- B2 LuZn(211) surface in Pm-3m: r2SCAN work function Φ 3.45 eV
- Ni5B2(110) surface in C2/c, spin polarisation off: r2SCAN work function Φ 4.69 eV
- Pt5Zn6 in Immm, (101) surface: r2SCAN work function Φ 4.51 eV
- Co2Ga3(02-21) surface in P-3m1: r2SCAN work function Φ 4.41 eV
- Gd2Zn in I4/mmm, (001) surface: r2SCAN work function Φ 3.36 eV
- Ni8GaAs2(121) surface in Immm, spin polarisation off: PBEsol work function Φ 4.71 eV
- Mg3Pd7As4(20-1) surface in C2/m: r2SCAN work function Φ 4.41 eV
- Y2Ir2Al(112) surface in Immm: LDA work function Φ 3.85 eV
- Ti3O4(100) surface in I4/mmm: PBEsol work function Φ 2.57 eV
- tricobalt phosphide (Co3P) in I-4, (310) surface plane: r2SCAN work function Φ 4.35 eV
- Ti4CN3 in R-3m, (01-18) surface: r2SCAN work function Φ 3.05 eV
- ZrHg(110) surface in P4/mmm: r2SCAN work function Φ 3.88 eV
- Pd3S4 in Fd-3m, (111) surface: r2SCAN work function Φ 5.13 eV
- BaPt4GaGe in Cmmm, (021) surface: r²SCAN+rVV10 work function Φ 3.37 eV
- Nb5CuB2 in I4/mcm, (001) surface: r2SCAN work function Φ 4.41 eV
- Ti3NiZn2(11-22) surface in P-3m1: r²SCAN+rVV10 work function Φ 3.97 eV